First-principles data

crystal & space group & case & method & remark & result & measured \\
\hline
Co5Pd(10-10) surface & P-3m1 & 8.8 Å slab & r2SCAN & - & WF 4.62 eV & - \\
SrPdAl3 & I4mm & (100) surface, 13.0 Å film & PBEsol & - & surface energy per unit area 1.14 J m⁻² & - \\
tungsten dioxide & Pbcn & - & SCAN & - & calculated energy gap 0.00 eV & - \\
SrPt2ZnGe & I-4m2 & (100) surface, 10.8 Å film & HSE06 & - & near-Fermi-level density of states (DOS, window half-width ≈ 0.2 eV) 0.365 states/eV per atom & - \\
VTi3C3N & R3m & neutral C-on-N antisite, 32-site supercell, all Δμ = 0 relative to the elemental phases & PET-OMat-S (machine-learned potential) & - & defect formation energy 1.84 eV & - \\
CaF2 & Fm-3m & (311) surface, 4.9 Å film & SG4 & - & ionization potential 6.44 eV & CaF2 (Fm-3m): ionisation energy 11.96 eV (printed as work function, counted from valence band top) \\
ordered InP0.5As0.5(11-20) surface & P-6m2 & 9.7 Å slab & MS-B86bl & - & WF 5.00 eV & - \\
V3Mo(001) surface & Cmcm & 6.4 Å slab & r2SCAN & - & ⟨dNN⟩ 2.566 Å; slab thickness d between the centres of the outermost atoms 4.301 Å; shortest interatomic distance d_min 2.554 Å & - \\
Cs3Ag2Cl3Br2(100) surface & I4/mmm & 5.1 Å slab & BEEF-vdW & doubtful: it includes the strain energy of another functional's geometry & surface energy per unit area 0.15 J m⁻² & - \\
Ag4Cu3Al & R3m & (11-20) surface, 7.0 Å film & SG4 & doubtful: it includes the strain energy of another functional's geometry & surface energy per unit area 1.26 J m⁻² & - \\
Na2CdSiSe4 & I-4 & - & PBEsol & - & wavenumber of the lowest-lying optical phonon at the Brillouin zone centre (negative if imaginary) 38.06 cm^-1 & - \\
hexagonal InGaO3 & P63/mmc & Pd substituting for In, 1 in 8 & r2SCAN & - & total spin magnetic moment of the cell 1 μ_B; maximum site-projected spin moment 0.613 μ_B & - \\
Y4SiGeTe2 & P2/m & As substitutional on Te (site 1 of 2), 1 out of 8 & HSE06 & - & ΔE_sub 0.85 eV & - \\
MnNiSn(11-20) surface & P63/mmc & 8.6 Å slab & r2SCAN & - & magnetic moment per atom 1.42 Bohr magnetons per atom & - \\
Ba3AuGa & Fmmm & neutral vacancy on the Ga sublattice, 30 atoms per supercell & PBEsol & - & near-Fermi-level density of states (DOS, window half-width ≈ 0.4 eV) 0.888 states/eV per atom & - \\
UWB4 & Cmmm & Zr substitutional on U, 1 out of 4 & PBEsol & doubtful & total spin magnetic moment of the cell 0.938 μ_B & - \\
Ge3C2 & Imm2 & - & r2SCAN & - & atomic volume 13.7 Å^3/atom & - \\
Cd3Zn2SeTe4 & Imm2 & - & HISS & - & electron effective mass m* 0.12 m₀ & - \\
Sc2Co2Zn(100) surface & Immm & 11.8 Å slab & rev-vdW-DF2 & - & WF 3.99 eV & - \\
Nb2MoZn(110) surface & P4/mmm & 4.6 Å slab & optB86b-vdW & - & WF 4.79 eV & - \\
La2Pd2SiAs & P-6m2 & - & r2SCAN & - & atomic volume 22.6 Å^3/atom & - \\
β-LiPb & Pm-3m & neutral Pb-on-Li antisite, 32 atoms per supercell & r²SCAN+rVV10 & - & near-Fermi-level density of states (DOS, window half-width ≈ 0.4 eV) 0.317 states/eV per atom & - \\
CoPd & - & (10-10) slab, slab thickness ca. 9 Å, Miller indices {211} in the underlying cubic lattice, Pt substitution at the outermost Pd positions & TM & - & magnetic moment per atom 1.07 Bohr magnetons per atom & - \\
InNiGe & F-43m & neutral vacancy on the In sublattice, 24-site supercell, all Δμ = 0 relative to the elemental phases & PBEsol & doubtful & defect formation energy 1.88 eV & - \\